We ran PBEsol on In2Cu2BiSb (space group P-4m2) (at 2 GPa) (remark: doubtful: the k-mesh, or the interpolation on it, may be too coarse) and found that its density of states within about 0.2 eV of the Fermi energy is 0.494 states/eV per atom. When Ta5W4 (space group P-3m1) is calculated with r2SCAN, the density of states within about 0.2 eV of the Fermi energy is 0.788 states/eV per atom. We ran HSE06 on Fe3Co2 (space group C2/c) and found that its density of states within about 0.2 eV of the Fermi energy is 0.803 states/eV per atom. When PdNb2Te6 (palladium niobium telluride) (space group C2/m, monoclinic) (uniaxially strained by -3% along [010]) is calculated with rVV10, the density of states within about 0.2 eV of the Fermi energy is 0.254 states/eV per atom, the E_strain is 6.408 meV per atom and the uniaxial stress σ (positive in tension) is -2.572 GPa. When Ga4N2PAs (space group P3m1, trigonal) is calculated with r2SCAN, the density of states within about 0.2 eV of the Fermi energy is 0.057 states/eV per atom. When the Ti-Zn-Ga compound Ti2ZnGa (space group P4/mmm, tetragonal) (+2.4% biaxial strain parallel to (001)) is calculated with r2SCAN, the density of states within about 0.2 eV of the Fermi energy is 0.791 states/eV per atom, the average band velocity magnitude at E_F is 2.647 10⁵ m/s, the E_strain is 5.293 meV per atom and the average of the two in-plane principal stresses (tension taken as positive) is 2.613 GPa. We ran BEEF-vdW on the Co-Pd compound Co3Pd2 (space group P4/mmm, tetragonal) and found that its density of states within about 0.2 eV of the Fermi energy is 1.229 states/eV per atom, its spin polarization near E_F is -76.77 % and its maximum atom-resolved spin moment is 1.947 μ_B. We ran LDA on PbHgSe2 (space group Amm2) (at 1 GPa) and found that its density of states within about 0.2 eV of the Fermi energy is 0.343 states/eV per atom and its average band velocity magnitude at E_F is 4.063 10⁵ m/s. We ran PBEsol on the Hf-V-In compound HfV2In (space group P4/mmm, tetragonal) (remark: not the ground state; doubtful) and found that its density of states within about 0.2 eV of the Fermi energy is 1.424 states/eV per atom, its average band velocity magnitude at E_F is 2.031 10⁵ m/s, its G_VRH is 47.72 GPa, its VRH Young's modulus is 128.7 GPa, its elastic constant C11 is 175.1 GPa and its elastic constant C12 is 139.0 GPa. We ran LDA on the Ag-Cu compound Ag5Cu3 (space group P2/m, monoclinic) (-0.8% biaxial strain parallel to (001)) and found that its density of states within about 0.2 eV of the Fermi energy is 0.299 states/eV per atom. When φ-AgIn2 (uniaxially strained by +1.5% along [001]) is calculated with PBEsol, the density of states within about 0.2 eV of the Fermi energy is 0.382 states/eV per atom. We ran LAK on Mo2Ge (molybdenum germanide) (space group P-31m, trigonal) and found that its density of states within about 0.2 eV of the Fermi energy is 0.460 states/eV per atom. When the Sr-Ca-Pt compound Sr2Ca3Pt2 (space group C2/m, monoclinic) is calculated with LDA, the density of states within about 0.2 eV of the Fermi energy is 0.379 states/eV per atom. When the Mo-Pd compound Mo5Pd (space group P4/mmm, tetragonal) (in the unit cell of Ta5Pd) is calculated with PBEsol, the density of states within about 0.2 eV of the Fermi energy is 1.202 states/eV per atom. We ran LDA on Y6NiGe2 (yttrium nickel germanide) (space group P-62m, hexagonal) (-2% biaxial strain parallel to (10-10)) and found that its density of states within about 0.2 eV of the Fermi energy is 1.343 states/eV per atom. We ran PBEsol on CaLaSe2 (calcium lanthanum selenide) (space group P4/mmm, tetragonal) (+1.5% biaxial strain parallel to (001)) and found that its density of states within about 0.2 eV of the Fermi energy is 0.360 states/eV per atom, its average band velocity magnitude at E_F is 6.774 10⁵ m/s, its E_strain is 5.788 meV per atom and its average of the two in-plane principal stresses (tension taken as positive) is 2.382 GPa. We ran HISS on the Ta-W compound TaW4 (space group I4/m, tetragonal) and found that its density of states within about 0.2 eV of the Fermi energy is 0.272 states/eV per atom. We ran PBEsol on AuGa4Sb (gold gallium antimonide) (space group R-3m, rhombohedral) and found that its density of states within about 0.2 eV of the Fermi energy is 0.399 states/eV per atom, its elastic constant C11 is 63.91 GPa, its elastic constant C12 is 41.39 GPa, its elastic constant C13 is 59.45 GPa, its elastic constant C33 is 95.08 GPa and its elastic constant C44 is -4.77 GPa. When the Fe-Rh-Pt-Ni compound Fe2Rh3Pt2Ni (space group Pmm2, orthorhombic) (in the unit cell of Fe2Co3Pt2Ni) is calculated with r2SCAN (remark: doubtful), the density of states within about 0.2 eV of the Fermi energy is 0.912 states/eV per atom. When HfTa3 (space group Fm-3m) is calculated with WC, the density of states within about 0.2 eV of the Fermi energy is 1.549 states/eV per atom and the average band velocity magnitude at E_F is 4.782 10⁵ m/s. When CrV3P4 (chromium vanadium phosphide) (space group Pm, monoclinic) (+2% equibiaxial strain in (001), other strain components zero) is calculated with r2SCAN, the density of states within about 0.2 eV of the Fermi energy is 0.536 states/eV per atom and the average of the two in-plane principal stresses (tension taken as positive) is 6.270 GPa. When LuNi5 (space group P6/mmm) is calculated with WC, the density of states within about 0.2 eV of the Fermi energy is 1.171 states/eV per atom, the spin polarization near E_F is -10.27 % and the maximum atom-resolved spin moment is 0.268 μ_B. We ran rVV10 on the Ti-Rh-Cu compound Ti6RhCu (space group I4/mmm, tetragonal) and found that its density of states within about 0.2 eV of the Fermi energy is 0.982 states/eV per atom. We ran PBEsol on Sr2CaGa2As4 (strontium calcium gallium arsenide) (space group C2/m, monoclinic) (-3.6% biaxial strain parallel to (001)) and found that its density of states within about 0.2 eV of the Fermi energy is 0.066 states/eV per atom, its E_strain is 18.77 meV per atom and its average of the two in-plane principal stresses (tension taken as positive) is -3.542 GPa.